Calculations on an In atom (bonded to 6 O; 3.70 Å from the defect) at an O vacancy holding one H (charge +1; as H on metal; the missing O was bonded to 1 In and 3 Zn; nearest metals Zn at 1.8 Å, Zn at 1.8 Å, Zn at 2.0 Å, In at 2.4 Å and Ga at 3.6 Å) in amorphous indium gallium zinc oxide with an atomic ratio of In:Ga:Zn = 1:1:4 with HSE06 on r²SCAN geometries (remark: such values missed their lab check, which had only other elements; a learned potential made the glass) yield a QCC C_Q for In-115 of 239 MHz. Calculations on one impact of a neutral 50 eV Ar atom on bare Mo(110) surface (incident at 55° from the normal, on a line that passes 1.26 Å from Mo at the top and 1.00 Å from Mo at the top, slab at 0 K, depths below the host's highest atom, negative above it) with r²SCAN molecular dynamics (remark: one trajectory, not a mean) yield a PE gain (t = 78.8 fs) of 11.09 eV, a PE gain (t = 121.4 fs) of 11.90 eV and a PE gain (t = 289.4 fs) of 4.73 eV. With ωB97M-V//ωB97X-D3(BJ), we obtain for the gas-phase dissociative electron attachment e⁻ + AsMe2(OSiMe3) → AsMe(OSiMe3) + CH3⁻ (remark: not checked against measurements) a 0 K thermochemical limit for the reaction of 2.67 eV. With rev-vdW-DF2, we obtain for the reaction Ta(N(CH3)2)5(NH3)* → Ta(HN(CH3)2)(N(CH3)2)4(NH2)* on N-terminated ε-TaN(10-11) (remark: this method puts whole depositions too far uphill) a ΔE$_{rxn}$ (species adsorbed separately) of -0.97 eV. Calculations on scandium incorporated on the aluminum sublattice paired with titanium incorporated on the aluminum sublattice (Sc$_\text{Al}$–Ti$_\text{Al}$) in w-aluminum nitride (charge +1, atom: N with 1 Ti at 1.90 Å, 2 Al at 1.90 Å and 1 Sc at 2.08 Å, 1.9 Å from the defect) with r²SCAN ΔSCF (remark: such values missed their lab check) yield a ΔE$_B$(N 1s) relative to the perfect crystal of 0.56 eV, an initial-state component of the nitrogen 1s XPS chemical shift, referenced to the defect-free host of 0.99 eV and a screening contribution to the N 1s binding-energy shift with respect to the pristine crystal of -0.43 eV. With binary-encounter-Bethe (BEB) theory on G0W0 levels//ωB97X-D3(BJ), we obtain for gaseous FeCp(CO)2 (name: dicarbonyl(cyclopentadienyl)iron) (remark: not checked against measurements) an electron-impact ionisation rate coefficient for Maxwellian electrons at kT = 2 eV of 8.1e-16 m³/s, an electron-impact ionisation rate coefficient for Maxwellian electrons at kT = 3 eV of 5e-15 m³/s, an electron-impact ionisation rate coefficient for Maxwellian electrons at kT = 5 eV of 2.8e-14 m³/s and an electron-impact ionisation rate coefficient for Maxwellian electrons at kT = 10 eV of 1.4e-13 m³/s. Calculations on the band of the O-H stretch of hydrogen-bonded OH bonded to Si (the higher in wavenumber of 2 such; one mode per cell) at the reacting site after the step O-Hf(C5H5)(NMe2)2* → O-HfH(C5H5)(NMe2)* + MeN=CH2 (earlier: HfCp(NMe2)3 binds at O-H and loses NMe2 as HNMe2) on α-cristobalite SiO2(101) with 4.9 single silanols per nm² (1.6 nm² cell) with rev-vdW-DF2 (remark: such values missed their lab check in r2SCAN+rVV10; the product may have lower forms) yield a harmonic wavenumber of 3419 cm⁻¹. With PBE0-D3(BJ)/SMD//B3LYP-D4 with no outer waters, we obtain for the aqueous conversion of [Cd(C6H5O7)(OH)(H2O)]²⁻ (roughly trigonal bipyramidal, singlet, ligand bound by 1 alcohol OH and 2 carboxyl O, protonated at coordinated alcohol O) to [Cd(C6H5O7)(OH)]²⁻ (tetrahedral, singlet, ligand bound by 1 alcohol OH and 2 carboxyl O, protonated at coordinated alcohol O) (balanced by liquid water; ligand, in any protonation state: citrate) (remark: not checked against measurements) a change in standard Gibbs free energy at 25 °C of -5.4 kJ mol⁻¹. With harmonic transition-state theory on r²SCAN+rVV10//rev-vdW-DF2, we obtain for the reaction Ti(N(CH3)2)2Cl2* → Ti(CH3NCH2)(N(CH3)2)Cl2* + H* on Al-terminated γ-TiAl(110) precovered with 17.5 Al per nm² (1.37 nm² cell) (remark: the same calculation in rev-vdW-DF2 missed its lab check on clean surfaces' barriers; the energy of spin polarization is rev-vdW-DF2's; the barrier may be too high, as the path starts above the reactants' lowest state; the barrier may be too low, as DFT didn't follow the whole path; the slab's lower magnetic state isn't used; may be too fast, as any rise to the separated fragments isn't counted) a log10 of the forward rate constant in s⁻¹ at 200 °C of 5.4, a log10 of the forward rate constant in s⁻¹ at 300 °C of 6.8 and a log10 of the forward rate constant in s⁻¹ at 400 °C of 7.7. With G0W0@ωB97X-D3(BJ)//ωB97X-D3(BJ), we obtain for gaseous AlMe(iBu) (name: isobutyl(methyl)aluminium) (remark: not checked against measurements) a BE of occupied level 13 (levels counted from the highest, degeneracies grouped) of 15.8 eV, a BE of occupied level 14 (levels counted from the highest, degeneracies grouped) of 18.5 eV, a BE of occupied level 15 (levels counted from the highest, degeneracies grouped) of 21.7 eV, a BE of occupied level 16 (levels counted from the highest, degeneracies grouped) of 22.2 eV and a BE of occupied level 17 (levels counted from the highest, degeneracies grouped) of 25.2 eV. With DD-r²SCAN, we obtain for germanium incorporated on the gallium sublattice paired with a gallium-site vacancy (Ge$_\text{Ga}$–V$_\text{Ga}$) in wurtzite gallium nitride (net spin 2 μB at charge 0 and 1 μB at charge -1) a configuration coordinate displacement ΔQ for the 0/-1 transition of 1.68 amu^½ Å and a largest atomic displacement between the 0 and -1 charge states of 0.11 Å. Calculations on the reaction HF(g) → HF(surface, split or whole) on HF-exposed β-Si$_3$N$_4$(0001) with 6.0 NH$_2$/nm² and 6.0 NH/nm², after 2.7 HF/nm² had adsorbed (1.50 nm² cell) with RPBE//r²SCAN+rVV10 (remark: not checked against measurements) yield a mean differential reaction energy over the coverage step from 1.3 per nm² to this coverage of -0.62 eV.